Calculations on V3Mo8(100) surface (No. 12) (14.1 Å slab) with r²SCAN yield an E_vac − EF of 4.32 eV.

Calculations on TiPdNiAu(100) surface (No. 119) (7.7 Å slab) with MS-B86bl yield an E_vac − EF of 4.35 eV.

With HSE06, we obtain for a (11-20) film of La3ZnN (about 11 Å thick (on the ordered crystal's own axes)) an E_vac − EF of 2.12 eV.

With GGA-PBEsol, we obtain for Ta12Cr(10-11) surface (No. 166) (13.8 Å slab) an E_vac − EF of 4.18 eV.

Calculations on the (110) surface of MgSc5Ir4 (P4/mmm) (4.4 Å film) with optB88-vdW yield an E_vac − EF of 3.82 eV.

With GGA-PBEsol, we obtain for Pt3Cu(11-20) surface (No. 166) (8.2 Å slab) an E_vac − EF of 5.26 eV.

With r²SCAN, we obtain for Sc3RhPd2Ga3(10-10) surface (No. 189) (12.6 Å slab) an E_vac − EF of 3.89 eV.

Calculations on Hf2Ti4In3(100) surface (No. 12) (13.8 Å slab) with GGA-PBEsol yield an E_vac − EF of 3.86 eV.

Calculations on Hf3ZnO(110) surface (No. 63) (6.4 Å slab) with vdW-DF3-opt1 yield an E_vac − EF of 3.78 eV.

With GGA-PBEsol, we obtain for Pt3Cu4(11-20) surface (No. 160) (4.0 Å slab) an E_vac − EF of 5.04 eV.

Calculations on an isolated sheet of GaSF (No. 160) (number of layers: 4) with rVV10 (remark: doubtful) yield an E_vac − EF of 3.39 eV.

Calculations on Ca5Zn4Ga(101) surface (No. 123) (7.1 Å slab) with SG4 yield an E_vac − EF of 3.06 eV.